First-principles data

formula; symmetry; system; functional; result
c-silicon; -; Be at an interstitial site, charge +2, Td symmetry, atom: the defect's Be, with 10 Si as neighbours; RPBE at r2SCAN's lattice; highest local vibrational mode (LVM) frequency with only this atom allowed to move (64-site supercell, single-k-point sampling) 250 cm⁻¹
α-quartz SiO2; P3221; interstitial F, charge 0, C1 symmetry, atom: the defect's F, with 1 Si as neighbours; PBEsol at r2SCAN's lattice; Einstein frequency along the stiffest axis (all other atoms fixed) 564 cm⁻¹
β-Si3N4; P63/m; interstitial C, charge +1, C1 symmetry, atom: the defect's C, with 2 N and 1 Si as neighbours; DFT (r2SCAN); "Einstein frequency along the stiffest axis (all other atoms fixed) 1135 cm⁻¹; second-highest vibrational wavenumber from the single-atom partial Hessian (all other atoms frozen) 786 cm⁻¹; lowest vibrational wavenumber from the single-atom partial Hessian (all other atoms frozen) 434 cm⁻¹"
monoclinic hafnia; P2₁/c, #14; complex of a N-for-O substitution and a N-for-O substitution, charge +1, at a 3-fold site of O, C1 symmetry, atom: the other of the defect's two N, with 1 N and 2 Hf as neighbours; DFT (r2SCAN); "Einstein frequency along the stiffest axis (all other atoms fixed) 842 cm⁻¹; second-highest vibrational wavenumber from the single-atom partial Hessian (all other atoms frozen) 579 cm⁻¹; lowest vibrational wavenumber from the single-atom partial Hessian (all other atoms frozen) 346 cm⁻¹"